Relaxed structures from a DFT study of Hf on Ti's site at the top of the slip by 1/3[-12-10] on (10-10) in Ti (P63/mmc)

They can include metastable forms and reference structures, such as a clean host or a free molecule. Learned potentials proposed many of the starting structures, and made any amorphous part.

A guest at one site (HfTi143), relaxed in r2SCAN with the slip held:
144
Lattice="5.8718 -9.2776 0 5.8718 9.2776 0 0.4404 0 23.0666" pbc="T T T"
Ti 5.871 -5.799 0.773
Ti 2.937 -1.16 0.776
Ti 5.871 -1.161 0.771
Ti 8.808 -1.16 0.772
Ti 2.937 3.479 0.776
Ti 5.871 3.481 0.771
Ti 8.808 3.479 0.772
Ti 5.871 8.119 0.773
Ti 4.404 -3.478 1.64
Ti 7.339 -3.485 1.635
Ti 1.469 1.16 1.637
Ti 4.405 1.16 1.641
Ti 7.336 1.16 1.632
Ti 10.278 1.16 1.638
Ti 4.404 5.797 1.64
Ti 7.339 5.804 1.635
Ti 4.405 -5.796 3.314
Ti 7.338 -5.804 3.313
Ti 1.466 -1.154 3.313
Ti 4.406 -1.158 3.318
Ti 7.338 -1.165 3.298
Ti 10.277 -1.163 3.314
Ti 4.406 3.477 3.318
Ti 7.338 3.485 3.298
Ti 5.868 -8.118 4.199
Ti 2.93 -3.466 4.194
Ti 5.877 -3.484 4.198
Ti 8.802 -3.492 4.194
Ti 2.936 1.16 4.202
Ti 5.885 1.16 4.199
Ti 8.799 1.16 4.176
Ti 5.877 5.804 4.198
Ti 5.877 -5.8 5.846
Ti 5.878 -1.17 5.829
Ti 8.801 -1.164 5.807
Ti 5.878 3.489 5.829
Ti 8.801 3.484 5.807
Ti 5.877 8.12 5.846
Ti 2.931 -1.154 5.855
Ti 2.931 3.473 5.855
Ti 4.393 -3.486 6.741
Ti 4.43 1.16 6.744
Ti 10.244 1.16 6.725
Ti 4.393 5.805 6.741
Ti 7.35 -3.485 6.779
Ti 1.46 1.16 6.768
Ti 7.353 1.16 6.771
Ti 7.35 5.805 6.779
Ti 4.368 -5.788 8.29
Ti 4.437 -1.178 8.294
Ti 7.367 -1.169 8.343
Ti 10.24 -1.171 8.29
Ti 4.437 3.498 8.294
Ti 7.367 3.488 8.343
Ti 7.315 -5.785 8.392
Ti 1.443 -1.173 8.392
Ti 5.784 -8.118 9.266
Ti 5.848 -3.481 9.331
Ti 5.848 5.8 9.331
Ti 2.953 -3.452 9.442
Ti 8.825 -3.507 9.442
Ti 5.929 1.16 9.362
Ti 8.819 1.16 9.412
Hf 2.969 1.16 9.465
Ti 4.83 -5.805 10.943
Ti 10.702 -1.153 10.943
Ti 4.824 -1.164 10.961
Ti 7.778 -1.159 11.03
Ti 4.824 3.484 10.961
Ti 7.778 3.478 11.03
Ti 7.817 -5.766 11.124
Ti 1.945 -1.193 11.124
Ti 6.323 -8.118 11.972
Ti 6.297 -3.481 12.023
Ti 6.297 5.8 12.023
Ti 3.393 -3.491 12.091
Ti 9.265 -3.468 12.091
Ti 6.286 1.16 12.053
Ti 9.243 1.16 12.068
Ti 3.393 1.16 12.185
Ti 6.298 -5.81 13.609
Ti 6.301 -1.166 13.61
Ti 9.25 -1.156 13.629
Ti 6.301 3.485 13.61
Ti 9.25 3.476 13.629
Ti 6.298 8.129 13.609
Ti 3.4 -1.171 13.67
Ti 3.4 3.491 13.67
Ti 7.772 -3.487 14.542
Ti 7.775 1.16 14.546
Ti 10.714 1.16 14.537
Ti 7.772 5.806 14.542
Ti 4.853 -3.488 14.565
Ti 1.905 1.16 14.559
Ti 4.853 1.16 14.594
Ti 4.853 5.808 14.565
Ti 4.847 -5.806 16.192
Ti 7.774 -5.797 16.194
Ti 1.902 -1.162 16.194
Ti 4.854 -1.165 16.209
Ti 7.775 -1.161 16.181
Ti 10.718 -1.152 16.192
Ti 4.854 3.485 16.209
Ti 7.775 3.481 16.181
Ti 6.313 -8.118 17.079
Ti 3.374 -3.48 17.071
Ti 6.314 -3.482 17.086
Ti 9.246 -3.478 17.071
Ti 3.373 1.16 17.082
Ti 6.319 1.16 17.093
Ti 9.244 1.16 17.072
Ti 6.314 5.802 17.086
Ti 9.246 -1.16 18.747
Ti 9.246 3.479 18.747
Ti 6.311 -5.801 18.754
Ti 3.375 -1.162 18.754
Ti 6.317 -1.162 18.756
Ti 3.375 3.481 18.754
Ti 6.317 3.481 18.756
Ti 6.311 8.121 18.754
Ti 4.844 -3.479 19.616
Ti 7.781 -3.481 19.619
Ti 1.909 1.16 19.62
Ti 4.844 1.16 19.618
Ti 7.782 1.16 19.621
Ti 10.713 1.16 19.615
Ti 4.844 5.798 19.616
Ti 7.781 5.801 19.619
Ti 4.843 -5.799 21.297
Ti 7.78 -5.799 21.302
Ti 1.909 -1.159 21.302
Ti 4.844 -1.16 21.299
Ti 7.782 -1.161 21.3
Ti 10.715 -1.159 21.297
Ti 4.844 3.48 21.299
Ti 7.782 3.48 21.3
Ti 6.311 -8.118 22.155
Ti 3.377 -3.477 22.158
Ti 6.311 -3.48 22.156
Ti 9.249 -3.481 22.158
Ti 3.377 1.16 22.159
Ti 6.311 1.16 22.157
Ti 9.249 1.16 22.157
Ti 6.311 5.799 22.156

A guest at one site (HfTi143, net moment 0.1 μB), relaxed in r2SCAN with the slip held:
144
Lattice="5.8718 -9.2776 0 5.8718 9.2776 0 0.4404 0 23.0666" pbc="T T T"
Ti 5.872 -5.799 0.769
Ti 2.937 -1.16 0.773
Ti 5.871 -1.161 0.769
Ti 8.809 -1.159 0.773
Ti 2.937 3.479 0.772
Ti 5.872 3.479 0.765
Ti 8.807 3.479 0.77
Ti 5.871 8.119 0.769
Ti 4.406 -3.48 1.637
Ti 7.339 -3.48 1.634
Ti 1.467 1.16 1.634
Ti 4.406 1.159 1.638
Ti 7.336 1.157 1.635
Ti 10.277 1.161 1.637
Ti 4.406 5.799 1.638
Ti 7.336 5.802 1.635
Ti 4.405 -5.799 3.312
Ti 7.337 -5.799 3.307
Ti 1.465 -1.153 3.309
Ti 4.407 -1.161 3.311
Ti 7.337 -1.166 3.309
Ti 10.278 -1.159 3.311
Ti 4.409 3.479 3.309
Ti 7.336 3.479 3.296
Ti 5.871 -8.119 4.201
Ti 2.927 -3.477 4.185
Ti 5.871 -3.478 4.201
Ti 8.811 -3.48 4.192
Ti 2.94 1.16 4.192
Ti 5.878 1.157 4.204
Ti 8.799 1.157 4.185
Ti 5.878 5.801 4.204
Ti 5.872 -5.799 5.838
Ti 2.936 -1.165 5.824
Ti 5.871 -1.158 5.846
Ti 8.808 -1.155 5.824
Ti 2.939 3.479 5.823
Ti 5.879 3.479 5.83
Ti 8.798 3.479 5.808
Ti 5.871 8.116 5.846
Ti 4.39 -3.482 6.74
Ti 10.261 1.163 6.74
Ti 7.356 -3.455 6.75
Ti 1.485 1.135 6.75
Ti 4.391 1.163 6.762
Ti 7.35 1.158 6.788
Ti 4.391 5.796 6.762
Ti 7.35 5.8 6.788
Ti 4.33 -5.799 8.297
Ti 4.388 -1.152 8.297
Ti 10.26 -1.168 8.297
Ti 4.457 3.479 8.306
Ti 7.356 3.479 8.348
Hf 7.351 -5.799 8.442
Ti 1.481 -1.151 8.379
Ti 7.353 -1.169 8.379
Ti 5.803 -8.158 9.305
Ti 5.803 -3.439 9.305
Ti 5.876 1.141 9.35
Ti 5.876 5.817 9.35
Ti 2.945 -3.455 9.43
Ti 8.817 1.135 9.43
Ti 8.863 -3.45 9.49
Ti 2.991 1.13 9.49
Ti 4.835 -5.799 10.938
Ti 4.819 -1.171 10.954
Ti 10.691 -1.148 10.954
Ti 4.811 3.479 10.957
Ti 7.768 3.479 11.03
Ti 1.93 -1.16 11.08
Ti 7.802 -1.159 11.08
Ti 7.842 -5.799 11.194
Ti 6.308 -8.115 11.988
Ti 6.308 -3.482 11.988
Ti 6.291 1.155 12.036
Ti 6.291 5.803 12.036
Ti 3.376 -3.484 12.078
Ti 9.274 -3.467 12.123
Ti 3.403 1.148 12.123
Ti 9.247 1.165 12.078
Ti 6.29 -5.799 13.614
Ti 6.299 -1.171 13.611
Ti 6.302 3.479 13.605
Ti 9.247 3.479 13.628
Ti 6.299 8.129 13.611
Ti 3.387 -1.167 13.654
Ti 9.259 -1.153 13.654
Ti 3.415 3.479 13.675
Ti 4.847 -3.483 14.545
Ti 7.773 -3.487 14.537
Ti 1.902 1.168 14.537
Ti 7.772 1.155 14.544
Ti 10.719 1.163 14.545
Ti 7.772 5.804 14.544
Ti 4.856 1.151 14.578
Ti 4.856 5.807 14.578
Ti 4.844 -5.799 16.19
Ti 7.776 -5.799 16.193
Ti 1.901 -1.156 16.184
Ti 4.85 -1.168 16.202
Ti 7.773 -1.163 16.184
Ti 10.722 -1.151 16.202
Ti 4.858 3.479 16.208
Ti 7.773 3.479 16.179
Ti 6.314 -8.115 17.076
Ti 3.372 -3.479 17.068
Ti 6.314 -3.482 17.076
Ti 9.246 -3.479 17.07
Ti 3.374 1.159 17.07
Ti 6.317 1.157 17.088
Ti 9.244 1.16 17.068
Ti 6.317 5.802 17.088
Ti 3.374 -1.16 18.748
Ti 9.245 -1.159 18.748
Ti 3.376 3.479 18.75
Ti 9.245 3.479 18.744
Ti 6.31 -5.799 18.752
Ti 6.314 -1.164 18.753
Ti 6.318 3.479 18.754
Ti 6.314 8.122 18.753
Ti 4.842 -3.479 19.612
Ti 7.781 -3.481 19.615
Ti 1.909 1.162 19.615
Ti 4.844 1.159 19.613
Ti 7.781 1.158 19.618
Ti 10.714 1.16 19.612
Ti 4.844 5.799 19.613
Ti 7.781 5.8 19.618
Ti 4.842 -5.799 21.295
Ti 7.781 -5.799 21.299
Ti 1.909 -1.158 21.299
Ti 4.843 -1.16 21.296
Ti 7.781 -1.162 21.299
Ti 10.715 -1.159 21.296
Ti 4.844 3.479 21.296
Ti 7.782 3.479 21.297
Ti 6.311 -8.117 22.152
Ti 3.376 -3.478 22.156
Ti 6.311 -3.48 22.152
Ti 9.249 -3.48 22.156
Ti 3.378 1.16 22.156
Ti 6.312 1.158 22.153
Ti 9.248 1.159 22.156
Ti 6.312 5.8 22.153

A guest at one site (HfTi143, net moment 0.1 μB), relaxed in r2SCAN with the slip held:
144
Lattice="5.8718 -9.2776 0 5.8718 9.2776 0 0.4404 0 23.0666" pbc="T T T"
Ti 5.871 -5.801 0.77
Ti 2.937 -1.157 0.774
Ti 5.872 -1.163 0.765
Ti 8.807 -1.162 0.768
Ti 2.937 3.476 0.774
Ti 5.872 3.483 0.765
Ti 8.807 3.481 0.768
Ti 5.871 8.12 0.77
Ti 4.405 -3.479 1.634
Ti 7.338 -3.485 1.637
Ti 1.466 1.16 1.635
Ti 4.414 1.16 1.634
Ti 7.338 1.16 1.63
Ti 10.27 1.16 1.634
Ti 4.405 5.799 1.634
Ti 7.338 5.804 1.637
Ti 4.406 -5.794 3.308
Ti 7.336 -5.799 3.319
Ti 1.465 -1.16 3.319
Ti 4.407 -1.163 3.307
Ti 7.338 -1.162 3.297
Ti 10.278 -1.164 3.308
Ti 4.407 3.482 3.307
Ti 7.338 3.481 3.297
Ti 5.852 -8.118 4.184
Ti 2.933 -3.485 4.19
Ti 5.874 -3.472 4.2
Ti 8.804 -3.473 4.19
Ti 2.955 1.16 4.172
Ti 5.884 1.16 4.201
Ti 8.798 1.16 4.185
Ti 5.874 5.792 4.2
Ti 5.845 -5.773 5.832
Ti 2.963 -1.185 5.819
Ti 5.887 -1.17 5.846
Ti 8.793 -1.164 5.829
Ti 2.963 3.504 5.819
Ti 5.887 3.489 5.846
Ti 8.793 3.484 5.829
Ti 5.845 8.092 5.832
Ti 4.44 1.16 6.734
Ti 10.227 1.16 6.736
Ti 4.389 -3.48 6.764
Ti 7.351 -3.486 6.783
Hf 1.481 1.16 6.799
Ti 7.349 1.16 6.777
Ti 4.389 5.8 6.764
Ti 7.351 5.805 6.783
Ti 4.4 -5.805 8.303
Ti 4.386 -1.151 8.299
Ti 10.271 -1.154 8.303
Ti 4.386 3.47 8.299
Ti 7.348 -5.756 8.432
Ti 1.477 -1.202 8.432
Ti 7.353 -1.158 8.368
Ti 7.353 3.477 8.368
Ti 5.844 -3.466 9.325
Ti 5.864 1.16 9.343
Ti 5.844 5.785 9.325
Ti 5.835 -8.118 9.363
Ti 8.822 1.16 9.438
Ti 2.959 -3.485 9.454
Ti 8.831 -3.473 9.454
Ti 2.976 1.16 9.49
Ti 4.825 -5.797 10.954
Ti 4.82 -1.162 10.95
Ti 10.697 -1.161 10.954
Ti 4.82 3.482 10.95
Ti 7.809 -5.798 11.1
Ti 1.937 -1.16 11.1
Ti 7.795 -1.159 11.064
Ti 7.795 3.479 11.064
Ti 6.297 -8.118 12.026
Ti 6.304 -3.481 12.012
Ti 6.292 1.16 12.024
Ti 6.304 5.8 12.012
Ti 3.392 -3.485 12.097
Ti 9.264 -3.473 12.097
Ti 3.391 1.16 12.109
Ti 9.253 1.16 12.082
Ti 6.298 -5.796 13.615
Ti 6.3 -1.162 13.608
Ti 9.258 -1.156 13.642
Ti 6.3 3.482 13.608
Ti 9.258 3.476 13.642
Ti 6.298 8.116 13.615
Ti 3.393 -1.163 13.65
Ti 3.393 3.482 13.65
Ti 7.777 -3.48 14.54
Ti 1.901 1.16 14.542
Ti 7.773 1.16 14.54
Ti 7.777 5.799 14.54
Ti 4.85 -3.481 14.56
Ti 4.851 1.16 14.566
Ti 10.72 1.16 14.558
Ti 4.85 5.8 14.56
Ti 4.848 -5.799 16.197
Ti 7.775 -5.799 16.186
Ti 1.904 -1.16 16.186
Ti 4.851 -1.161 16.199
Ti 7.775 -1.16 16.182
Ti 10.719 -1.159 16.197
Ti 4.851 3.481 16.199
Ti 7.775 3.479 16.182
Ti 6.313 -8.118 17.08
Ti 3.374 -3.479 17.07
Ti 6.316 -3.48 17.08
Ti 9.245 -3.479 17.07
Ti 3.374 1.16 17.07
Ti 6.315 1.16 17.083
Ti 9.244 1.16 17.068
Ti 6.316 5.8 17.08
Ti 3.375 -1.16 18.748
Ti 9.246 -1.159 18.746
Ti 3.375 3.479 18.748
Ti 9.246 3.479 18.746
Ti 6.314 -5.799 18.752
Ti 6.315 -1.161 18.751
Ti 6.315 3.48 18.751
Ti 6.314 8.118 18.752
Ti 4.843 -3.479 19.612
Ti 7.781 -3.481 19.616
Ti 1.909 1.16 19.615
Ti 4.844 1.16 19.613
Ti 7.78 1.16 19.615
Ti 10.715 1.16 19.612
Ti 4.843 5.799 19.612
Ti 7.781 5.8 19.616
Ti 4.843 -5.798 21.295
Ti 7.781 -5.799 21.298
Ti 1.909 -1.159 21.298
Ti 4.844 -1.16 21.296
Ti 7.781 -1.16 21.295
Ti 10.715 -1.16 21.295
Ti 4.844 3.48 21.296
Ti 7.781 3.48 21.295
Ti 6.311 -8.118 22.153
Ti 3.376 -3.477 22.156
Ti 6.313 -3.481 22.152
Ti 9.248 -3.481 22.156
Ti 3.377 1.16 22.155
Ti 6.312 1.16 22.151
Ti 9.248 1.16 22.153
Ti 6.313 5.8 22.152

A guest at one site (HfTi143), relaxed in r2SCAN with the slip held:
144
Lattice="5.8718 -9.2776 0 5.8718 9.2776 0 0.4404 0 23.0666" pbc="T T T"
Ti 5.832 -5.799 0.79
Ti 5.872 -1.16 0.766
Ti 8.808 -1.173 0.774
Ti 2.936 -1.147 0.774
Hf 2.936 3.479 0.771
Ti 5.912 3.479 0.79
Ti 8.808 3.479 0.783
Ti 5.872 8.118 0.766
Ti 4.391 -3.472 1.643
Ti 7.352 1.153 1.643
Ti 10.263 1.152 1.643
Ti 7.352 5.806 1.643
Ti 7.303 -3.453 1.67
Ti 1.432 1.134 1.67
Ti 4.44 1.134 1.67
Ti 4.44 5.824 1.67
Ti 4.4 -5.799 3.324
Ti 1.467 -1.17 3.325
Ti 4.405 -1.17 3.325
Ti 7.339 -1.15 3.325
Ti 10.277 -1.15 3.325
Ti 7.344 3.479 3.324
Ti 7.312 -5.799 3.351
Ti 4.432 3.479 3.351
Ti 5.871 -8.123 4.222
Ti 2.936 -3.48 4.22
Ti 5.871 -3.474 4.222
Ti 8.808 -3.478 4.195
Ti 2.936 1.158 4.195
Ti 5.872 1.155 4.222
Ti 8.808 1.161 4.22
Ti 5.872 5.803 4.222
Ti 2.936 -1.154 5.847
Ti 8.808 -1.165 5.847
Ti 5.86 -5.799 5.856
Ti 5.872 -1.159 5.857
Ti 2.936 3.479 5.852
Ti 5.884 3.479 5.858
Ti 8.808 3.479 5.856
Ti 5.872 8.118 5.857
Ti 4.402 -3.475 6.783
Ti 7.34 -3.482 6.776
Ti 1.468 1.163 6.776
Ti 4.404 1.163 6.775
Ti 7.342 1.156 6.784
Ti 10.273 1.156 6.783
Ti 4.404 5.795 6.775
Ti 7.342 5.802 6.784
Ti 4.402 -5.799 8.348
Ti 7.339 -5.799 8.347
Ti 1.47 -1.157 8.348
Ti 4.402 -1.157 8.347
Ti 7.341 -1.162 8.348
Ti 10.274 -1.163 8.347
Ti 4.404 3.479 8.348
Ti 7.342 3.479 8.352
Ti 5.873 -8.119 9.383
Ti 2.938 -3.477 9.39
Ti 5.873 -3.478 9.383
Ti 8.807 -3.48 9.383
Ti 2.935 1.161 9.383
Ti 5.87 1.159 9.382
Ti 8.81 1.158 9.39
Ti 5.87 5.799 9.382
Ti 4.843 -5.799 11.008
Ti 7.779 -5.799 11.008
Ti 1.908 -1.158 11.011
Ti 4.844 -1.159 11.009
Ti 7.78 -1.161 11.011
Ti 10.716 -1.16 11.009
Ti 4.845 3.479 11.009
Ti 7.782 3.479 11.014
Ti 6.311 -8.118 12.046
Ti 6.311 -3.479 12.046
Ti 9.248 -3.479 12.046
Ti 3.377 1.16 12.046
Ti 6.313 1.159 12.046
Ti 6.313 5.799 12.046
Ti 3.376 -3.478 12.05
Ti 9.248 1.158 12.05
Ti 6.311 -5.799 13.614
Ti 3.376 -1.158 13.616
Ti 6.312 -1.16 13.615
Ti 9.248 -1.161 13.616
Ti 3.376 3.479 13.612
Ti 6.313 3.479 13.614
Ti 9.249 3.479 13.614
Ti 6.312 8.118 13.615
Ti 4.843 -3.478 14.543
Ti 7.78 -3.479 14.541
Ti 1.908 1.16 14.541
Ti 4.844 1.16 14.541
Ti 7.781 1.159 14.543
Ti 10.715 1.159 14.543
Ti 4.844 5.799 14.541
Ti 7.781 5.799 14.543
Ti 4.843 -5.799 16.177
Ti 7.781 -5.799 16.177
Ti 1.908 -1.159 16.18
Ti 4.845 -1.159 16.18
Ti 7.78 -1.16 16.18
Ti 10.717 -1.16 16.18
Ti 4.843 3.479 16.177
Ti 7.782 3.479 16.177
Ti 6.311 -8.117 17.065
Ti 3.376 -3.478 17.07
Ti 6.311 -3.48 17.065
Ti 9.248 -3.476 17.066
Ti 3.376 1.156 17.066
Ti 6.314 1.16 17.065
Ti 9.248 1.159 17.07
Ti 6.314 5.798 17.065
Ti 6.311 -5.799 18.732
Ti 3.376 -1.159 18.747
Ti 6.312 -1.16 18.734
Ti 9.248 -1.16 18.747
Ti 3.376 3.479 18.731
Ti 6.313 3.479 18.732
Ti 9.248 3.479 18.737
Ti 6.312 8.118 18.734
Ti 4.844 -3.483 19.612
Ti 7.772 -3.472 19.604
Ti 1.901 1.152 19.604
Ti 4.852 1.152 19.604
Ti 7.78 1.164 19.612
Ti 10.716 1.164 19.612
Ti 4.852 5.806 19.604
Ti 7.78 5.795 19.612
Ti 4.839 -5.799 21.293
Ti 7.773 -5.799 21.25
Ti 1.9 -1.172 21.292
Ti 4.852 -1.173 21.292
Ti 7.772 -1.147 21.292
Ti 10.724 -1.147 21.292
Ti 4.851 3.479 21.251
Ti 7.785 3.479 21.293
Ti 9.248 -3.446 22.113
Ti 3.376 1.127 22.113
Ti 6.328 -8.112 22.164
Ti 3.376 -3.483 22.169
Ti 6.328 -3.485 22.164
Ti 6.297 1.166 22.164
Ti 9.248 1.163 22.169
Ti 6.297 5.793 22.164

A guest at one site (HfTi143), relaxed in r2SCAN with the slip held:
144
Lattice="5.8718 -9.2776 0 5.8718 9.2776 0 0.4404 0 23.0666" pbc="T T T"
Ti 5.844 -5.799 0.807
Ti 2.937 -1.169 0.782
Ti 5.871 -1.15 0.782
Ti 8.809 -1.15 0.782
Ti 2.964 3.479 0.807
Ti 5.876 3.479 0.783
Ti 8.803 3.479 0.783
Ti 5.871 8.108 0.782
Ti 7.34 -3.479 1.635
Ti 1.468 1.159 1.635
Ti 4.403 -3.474 1.66
Ti 4.404 1.155 1.66
Ti 7.34 1.16 1.657
Ti 10.275 1.154 1.66
Ti 4.404 5.804 1.66
Ti 7.34 5.798 1.657
Ti 4.394 -5.799 3.329
Ti 7.34 -5.799 3.326
Ti 1.468 -1.154 3.32
Ti 4.404 -1.16 3.329
Ti 7.34 -1.165 3.32
Ti 10.276 -1.16 3.329
Ti 4.413 3.479 3.329
Ti 7.34 3.479 3.329
Ti 5.872 -8.115 4.209
Ti 2.934 -3.476 4.215
Ti 5.872 -3.482 4.209
Ti 8.808 -3.482 4.209
Ti 2.936 1.162 4.209
Ti 5.874 1.157 4.215
Ti 8.806 1.157 4.215
Ti 5.874 5.802 4.215
Ti 5.871 -5.799 5.849
Ti 2.934 -1.157 5.849
Ti 5.873 -1.162 5.849
Ti 8.806 -1.162 5.849
Ti 2.937 3.479 5.85
Ti 5.873 8.12 5.849
Ti 5.873 3.479 5.853
Ti 8.807 3.479 5.852
Ti 4.404 -3.478 6.775
Ti 7.34 -3.48 6.774
Ti 1.468 1.161 6.774
Ti 4.404 1.159 6.775
Ti 7.34 1.159 6.779
Ti 10.276 1.159 6.775
Ti 4.404 5.799 6.775
Ti 7.34 5.799 6.779
Ti 4.405 -5.799 8.343
Ti 7.34 -5.799 8.344
Ti 1.468 -1.158 8.344
Ti 4.403 -1.159 8.344
Ti 7.339 -1.161 8.344
Ti 10.275 -1.16 8.344
Ti 4.404 3.479 8.345
Ti 7.341 3.479 8.346
Ti 5.872 -8.118 9.381
Ti 2.937 -3.478 9.382
Ti 5.872 -3.479 9.381
Ti 8.807 -3.479 9.38
Ti 2.935 1.159 9.38
Ti 5.871 1.159 9.382
Ti 8.809 1.159 9.382
Ti 5.871 5.799 9.382
Ti 4.843 -5.799 11.005
Ti 7.779 -5.799 11.003
Ti 1.909 -1.158 11.006
Ti 4.845 -1.16 11.006
Ti 7.78 -1.161 11.006
Ti 10.716 -1.16 11.006
Ti 4.845 3.479 11.007
Ti 7.78 3.479 11.005
Ti 6.312 -8.118 12.043
Ti 3.375 -3.478 12.045
Ti 6.312 -3.479 12.043
Ti 9.248 -3.479 12.042
Ti 3.377 1.159 12.042
Ti 6.314 1.159 12.045
Ti 9.247 1.159 12.045
Ti 6.314 5.799 12.045
Ti 6.313 -5.799 13.609
Ti 3.376 -1.159 13.612
Ti 6.312 -1.16 13.612
Ti 9.248 -1.16 13.612
Ti 3.375 3.479 13.609
Ti 6.314 3.479 13.609
Ti 9.246 3.479 13.609
Ti 6.312 8.118 13.612
Ti 4.843 -3.48 14.538
Ti 7.78 -3.475 14.539
Ti 1.908 1.156 14.539
Ti 4.846 1.16 14.538
Ti 7.78 1.159 14.544
Ti 10.714 1.16 14.538
Ti 4.846 5.798 14.538
Ti 7.78 5.799 14.544
Ti 4.843 -5.799 16.17
Ti 7.78 -5.799 16.167
Ti 1.908 -1.159 16.185
Ti 4.844 -1.16 16.172
Ti 7.78 -1.16 16.185
Ti 10.716 -1.16 16.172
Ti 4.845 3.479 16.17
Ti 7.78 3.479 16.176
Ti 6.305 -8.125 17.062
Ti 3.377 -3.483 17.07
Ti 6.305 -3.472 17.062
Ti 9.255 -3.472 17.062
Ti 3.383 1.153 17.062
Ti 6.312 1.163 17.07
Ti 9.248 1.163 17.07
Ti 6.312 5.795 17.07
Ti 6.307 -5.799 18.699
Ti 3.384 -1.172 18.741
Ti 6.304 -1.147 18.741
Ti 9.256 -1.147 18.741
Ti 3.382 3.479 18.7
Ti 6.317 3.479 18.741
Ti 9.243 3.479 18.741
Ti 6.304 8.106 18.741
Ti 4.859 -3.486 19.62
Ti 7.78 -3.445 19.572
Ti 1.908 1.125 19.572
Ti 4.83 1.166 19.62
Ti 7.78 1.164 19.624
Ti 10.731 1.166 19.62
Ti 4.83 5.792 19.62
Ti 7.78 5.794 19.624
Ti 4.805 -5.799 21.314
Hf 7.78 -5.799 21.293
Ti 4.844 -1.16 21.288
Ti 7.78 -1.17 21.297
Ti 10.716 -1.16 21.288
Ti 1.908 -1.149 21.297
Ti 4.884 3.479 21.313
Ti 7.78 3.479 21.306
Ti 6.278 -8.145 22.184
Ti 3.365 -3.473 22.159
Ti 6.278 -3.452 22.184
Ti 9.283 -3.452 22.184
Ti 3.411 1.133 22.184
Ti 6.324 1.153 22.159
Ti 9.237 1.153 22.159
Ti 6.324 5.805 22.159
